First-principles data

Calculations on the gas-phase dissociation Cu(nacnac)(NCMe) → Cu(nacnac) + MeCN (NCMe: acetonitrile, nacnac: N,N'-dimethyl-2,4-pentanediiminato) with ωB97M-V//ωB97X-D3(BJ) (remark: not checked against measurements) yield a 0 K bond dissociation energy of 0.83 eV.
Calculations on the gas-phase dissociation PdCpH → PdCp + H with PBE0-D3(BJ)//ωB97X-D3(BJ) (remark: not checked against measurements; a structure keeps a stray imaginary mode) yield a 0 K bond dissociation energy of 2.38 eV.
Calculations on the gas-phase dissociation SnEtCl3 → SnEtCl2 + Cl with CCSD(T)//ωB97X-D3(BJ) (remark: not checked against measurements) yield a 0 K bond dissociation energy of 3.77 eV.
With CCSD(T)//ωB97X-D3(BJ), we obtain for vapor-phase MoO2Cl2(AsH3) splitting into neutral MoO2Cl2 and AsH3 fragments (remark: not checked against measurements; some of this molecule's thresholds have a large triples correction) a 0 K bond dissociation energy of 0.08 eV.
Calculations on the gas-phase dissociation Cu(nacnac)(PF3) → Cu(nacnac) + PF3 (nacnac: N,N'-dimethyl-2,4-pentanediiminato) with PBE0-D3(BJ)//ωB97X-D3(BJ) (remark: not checked against measurements) yield a 0 K bond dissociation energy of 1.32 eV.
With CCSD(T)//ωB97X-D3(BJ), we obtain for the gas-phase dissociation SiMe2(OtBu) → SiMe2 + OtBu (remark: not checked against measurements) a 0 K bond dissociation energy of 3.84 eV.
Calculations on the gas-phase dissociation Mo(acac)3 → Mo(acac)2 + acac (acac: acetylacetonato) with r2SCAN-D4//ωB97X-D3(BJ) (remark: not checked against measurements) yield a 0 K bond dissociation energy of 4.12 eV.
Calculations on the gas-phase dissociation HfCp(OMe) → Hf(OMe) + Cp with CCSD(T)//ωB97X-D3(BJ) (remark: not checked against measurements) yield a 0 K bond dissociation energy of 4.28 eV.
Calculations on vapor-phase TaF4(NCO) splitting into neutral TaF4 and NCO fragments with CCSD(T)//ωB97X-D3(BJ) (remark: not checked against measurements) yield a 0 K bond dissociation energy of 4.59 eV.
Calculations on the gas-phase dissociation SnCl2(NMe2) → SnCl(NMe2) + Cl with CCSD(T)//ωB97X-D3(BJ) (remark: not checked against measurements) yield a 0 K bond dissociation energy of 2.07 eV.
With CCSD(T)//ωB97X-D3(BJ), we obtain for ZrF4(OH2) → ZrF3(OH2) + F (gas phase) (remark: not checked against measurements) a 0 K bond dissociation energy of 6.78 eV.
With ωB97M-V//ωB97X-D3(BJ), we obtain for the gas-phase dissociation SeCl(OSiMe3) → SeCl + OSiMe3 (remark: not checked against measurements) a 0 K bond dissociation energy of 2.81 eV.
With CCSD(T)//ωB97X-D3(BJ), we obtain for NbF4(NCO) → NbF3(NCO) + F (gas phase) (remark: not checked against measurements) a 0 K bond dissociation energy of 5.22 eV.
Calculations on the gas-phase dissociation Hf(NHtBu)(OMe)3 → Hf(NHtBu)(OMe)2 + OCH3 with PBE0-D3(BJ)//ωB97X-D3(BJ) (remark: not checked against measurements) yield a 0 K bond dissociation energy of 4.91 eV.
Calculations on the gas-phase dissociation NiCpF → NiF + Cp with CCSD(T)//ωB97X-D3(BJ) (remark: not checked against measurements) yield a 0 K bond dissociation energy of 4.03 eV.
Calculations on the gas-phase dissociation Zr(NCO)(NMe2)3 → Zr(NMe2)3 + NCO with r2SCAN-D4//ωB97X-D3(BJ) (remark: not checked against measurements) yield a 0 K bond dissociation energy of 5.30 eV.